Within DFT (r2SCAN), Co2BiAsS2 (P21) is found to have a volume of 16.1 Å³/atom.
rhombohedral BaBi2Al2O7 (barium bismuth aluminum oxide) (R32, rhombohedral) (uniaxially strained by -2% along [0001]) was studied in DFT (r2SCAN), where its volume equals 17.5 Å³/atom.